Cu3 F1 S3 Te1 (R3m, #160) by r2SCAN => strongest infrared line 205 cm-1, strongest infrared line's intensity 784 km/mol, total infrared intensity 1364 km/mol, highest polar longitudinal frequency 359 cm-1
Cu3TaTeSe3 (R3m) by r2SCAN => vibrational free energy (50 K) 26 meV/atom, vibrational free energy (100 K) 21 meV/atom, vibrational free energy (200 K) -2 meV/atom, vibrational free energy (298 K) -35 meV/atom, vibrational free energy (600 K) -183 meV/atom, vibrational free energy (1000 K) -438 meV/atom
S3 Se1 W2 (Pm, #6), at 600 K by r2SCAN+rVV10 => lattice thermal conductivity 29 W/(m K), isotopically pure lattice thermal conductivity 29 W/(m K), lattice thermal conductivity in 100 nm grains 14 W/(m K), lattice thermal diffusivity 13 mm²/s, isochoric heat capacity 2.13 MJ/(m³ K), heat capacity weighted anharmonic linewidth percent of frequency 0.41
Ga1 O3 Sc1 (R-3, #148), electrons as charge carriers by r2SCAN+SOC => Seebeck coefficient at 300 K (doping 1e+18 per cm³) -776 μV/K, Seebeck coefficient at 300 K (doping 1e+19 per cm³) -578 μV/K, Seebeck coefficient at 300 K (doping 1e+20 per cm³) -381 μV/K, Seebeck coefficient at 300 K (doping 1e+21 per cm³) -191 μV/K
F5 Mg1 Sb1 (P2_1/c, #14) by r2SCAN => rms displacement at 298 K (Mg, a) 0.087 Å, rms displacement at 298 K (Mg, b) 0.090 Å, rms displacement at 298 K (Mg, c) 0.092 Å, rms displacement at 298 K (Sb, a) 0.091 Å, rms displacement at 298 K (Sb, b) 0.089 Å, rms displacement at 298 K (Sb, c) 0.083 Å
O7 P2 Pt1 (P2_1/c, #14), p-type carriers by r2SCAN+SOC => Seebeck coefficient at 900 K (doping 1e+18 per cm³) 753 μV/K, Seebeck coefficient at 900 K (doping 1e+19 per cm³) 554 μV/K, Seebeck coefficient at 900 K (doping 1e+20 per cm³) 356 μV/K, Seebeck coefficient at 900 K (doping 1e+21 per cm³) 157 μV/K
Ba1 Co1 O8 V2 (P-3, #147) by r2SCAN+U => mean phonon frequency (Ba) 82 cm-1, mean phonon frequency (Co) 343 cm-1, mean phonon frequency (V) 405 cm-1, mean phonon frequency (O) 437 cm-1
Ba4 Bi3 K1 O1 (I4/mcm, #140) by r2SCAN and r2SCAN+rVV10 => static dielectric constant 15.3
Cu1 Ge1 Sc1 (P-62m, #189) by r2SCAN => percent change of axes for 1 percent of volume (a) 0.37, percent change of axes for 1 percent of volume (c) 0.27
Ge1 Hf3 O8 (I-42m, #121) by r2SCAN => strongest Raman line 343 cm-1, strongest Raman line percent of area 22, strongest Raman line efficiency 88 ×10⁻⁹ per cm per sr, total Raman efficiency 410 ×10⁻⁹ per cm per sr, mean electronic permittivity 4.52
Zn2GeSiAs4 (I-42m) by HSE06+SOC => undoped Seebeck coefficient (300 K) -217 μV/K, undoped Seebeck coefficient (600 K) -151 μV/K, undoped Seebeck coefficient (900 K) -107 μV/K
SrLaGa3O7 (Cmm2), at 300 K by r2SCAN => lattice thermal conductivity (a) 1.6 W/(m K), lattice thermal conductivity (b) 1.5 W/(m K), lattice thermal conductivity (c) 1.4 W/(m K)
orthorhombic Sb2Se3 (Pnma, #62), electrons as charge carriers by HSE06+SOC => highest power factor over relaxation time (300 K) 12 ×10¹⁰ W/(m K² s), highest power factor over relaxation time (600 K) 22 ×10¹⁰ W/(m K² s), highest power factor over relaxation time (900 K) 31 ×10¹⁰ W/(m K² s)
Ba2 Ca1 Se3 (P-3m1, #164) by r2SCAN+rVV10 => mean phonon frequency (Ba) 91 cm-1, mean phonon frequency (Ca) 155 cm-1, mean phonon frequency (Se) 115 cm-1
O6 P1 Sr3 (Cmc2_1, #36) by HSE06 => electronic permittivity 4.64, refractive index 2.15, birefringence 1.297, reflectance below the gap 0.134, electronic polarisability 21.0 Å³ per formula unit
Rh1 S4 Sb1 (C2/m, #12) by HSE06+SOC => undoped Seebeck coefficient (900 K) 239 μV/K